DFT results

At the r²SCAN level, Ta2Mn3Ir [R-3m] (remark: metallic, and in good metals electrons carry most of the heat) shows a bulk over shear modulus of 1.51, a longitudinal sound speed of 4.98 km/s, a transverse sound speed of 2.95 km/s, a mean sound speed of 3.27 km/s, a Debye temperature of 397 K and a minimum lattice thermal conductivity of 1.0 W/(m K). At the r²SCAN level, ZrPtIn [P-62m] (remark: metallic, and in good metals electrons carry most of the heat) shows a bulk over shear modulus of 2.33, a longitudinal sound speed of 4.61 km/s, a transverse sound speed of 2.41 km/s, a mean sound speed of 2.69 km/s, a Debye temperature of 298 K and a minimum lattice thermal conductivity of 0.72 W/(m K). According to r²SCAN, FeCuZn2 [P4/mmm] (remark: metallic, and in good metals electrons carry most of the heat) has a bulk over shear modulus of 2.86, a longitudinal sound speed of 4.84 km/s, a transverse sound speed of 2.37 km/s, a mean sound speed of 2.66 km/s, a Debye temperature of 341 K and a minimum lattice thermal conductivity of 0.99 W/(m K). According to r²SCAN+U, Ni2Pt3O8 [C2/m] has a bulk over shear modulus of 2.46, a longitudinal sound speed of 4.95 km/s, a transverse sound speed of 2.54 km/s, a mean sound speed of 2.85 km/s, a Debye temperature of 378 K and a minimum lattice thermal conductivity of 1.1 W/(m K). According to r²SCAN, WH [P63/mmc] (remark: metallic, and in good metals electrons carry most of the heat) has a bulk over shear modulus of 1.84, a longitudinal sound speed of 5.58 km/s, a transverse sound speed of 3.14 km/s, a mean sound speed of 3.49 km/s, a Debye temperature of 504 K and a minimum lattice thermal conductivity of 1.6 W/(m K). According to r²SCAN, Au3Ga2Bi2 [C2/m] (remark: metallic, and in good metals electrons carry most of the heat) has a bulk over shear modulus of 4.49, a longitudinal sound speed of 2.60 km/s, a transverse sound speed of 1.08 km/s, a mean sound speed of 1.22 km/s, a Debye temperature of 125 K and a minimum lattice thermal conductivity of 0.32 W/(m K). According to r²SCAN, SrMgAgGa2 [Imm2] (remark: metallic, and in good metals electrons carry most of the heat) has a bulk over shear modulus of 1.86, a longitudinal sound speed of 4.15 km/s, a transverse sound speed of 2.32 km/s, a mean sound speed of 2.59 km/s, a Debye temperature of 273 K and a minimum lattice thermal conductivity of 0.61 W/(m K). According to r²SCAN, CuAs2O6 [C2/m] has a bulk over shear modulus of 2.76, a longitudinal sound speed of 6.35 km/s, a transverse sound speed of 3.14 km/s, a mean sound speed of 3.53 km/s, a Debye temperature of 488 K and a minimum lattice thermal conductivity of 1.5 W/(m K). According to r²SCAN, Ir3InB [R-3m] (remark: metallic, and in good metals electrons carry most of the heat) has a bulk over shear modulus of 2.41, a longitudinal sound speed of 4.62 km/s, a transverse sound speed of 2.39 km/s, a mean sound speed of 2.67 km/s, a Debye temperature of 327 K and a minimum lattice thermal conductivity of 0.88 W/(m K). According to r²SCAN+rVV10, SbSe2 [R-3m] (remark: metallic, and in good metals electrons carry most of the heat) has a bulk over shear modulus of 2.39, a longitudinal sound speed of 2.94 km/s, a transverse sound speed of 1.52 km/s, a mean sound speed of 1.70 km/s, a Debye temperature of 170 K and a minimum lattice thermal conductivity of 0.37 W/(m K). According to r²SCAN, wurtzite BeS [P63mc] has a bulk over shear modulus of 1.41, a longitudinal sound speed of 8.95 km/s, a transverse sound speed of 5.41 km/s, a mean sound speed of 5.98 km/s, a Debye temperature of 731 K and a minimum lattice thermal conductivity of 1.9 W/(m K). At the r²SCAN level, Y5AlSe4 [I4/m] (remark: metallic, and in good metals electrons carry most of the heat) shows a bulk over shear modulus of 1.60, a longitudinal sound speed of 5.01 km/s, a transverse sound speed of 2.93 km/s, a mean sound speed of 3.24 km/s, a Debye temperature of 331 K and a minimum lattice thermal conductivity of 0.71 W/(m K). At the r²SCAN level, YAgAl3 [I4mm] (remark: metallic, and in good metals electrons carry most of the heat) shows a bulk over shear modulus of 1.91, a longitudinal sound speed of 5.66 km/s, a transverse sound speed of 3.14 km/s, a mean sound speed of 3.50 km/s, a Debye temperature of 387 K and a minimum lattice thermal conductivity of 0.92 W/(m K). According to r²SCAN, Sc3RhGa5 [P-62m] (remark: metallic, and in good metals electrons carry most of the heat) has a bulk over shear modulus of 1.56, a longitudinal sound speed of 5.65 km/s, a transverse sound speed of 3.32 km/s, a mean sound speed of 3.68 km/s, a Debye temperature of 424 K and a minimum lattice thermal conductivity of 1.0 W/(m K). At the r²SCAN level, YbSi3 [I4/mmm] (remark: metallic, and in good metals electrons carry most of the heat) shows a bulk over shear modulus of 1.23, a longitudinal sound speed of 5.03 km/s, a transverse sound speed of 3.14 km/s, a mean sound speed of 3.46 km/s, a Debye temperature of 401 K and a minimum lattice thermal conductivity of 0.95 W/(m K). According to r²SCAN, CsBe2(BO3)F2 [R32] has a bulk over shear modulus of 1.58, a longitudinal sound speed of 5.69 km/s, a transverse sound speed of 3.33 km/s, a mean sound speed of 3.70 km/s, a Debye temperature of 461 K and a minimum lattice thermal conductivity of 1.2 W/(m K).